Crystal; Space group; Case; Functional; Remark; Result
GaAlS₃; Pnma; neutral point defect Al_Ga, pure-element reservoirs, 40-atom supercell; hybrid DFT (HSE06); doubtful: it includes the strain energy of another functional's geometry; formation energy E_f -1.03 eV
AgCuAlGaSe4; Pm; -; DFT (PBEsol); -; bulk modulus B 65 GPa
RuNi₄Al₅; C2/m; (100) surface plane, 17.8-Å-thick slab; r²SCAN+rVV10; -; density of states N(E) averaged over approximately E_F ± 0.2 eV 0.414 states/eV per atom
Hf5Ge3; P63/mcm; Nb substituting for Hf (8-fold site), 1 in 20; SG4; -; density of states N(E) averaged over approximately E_F ± 0.4 eV 0.510 states/eV per atom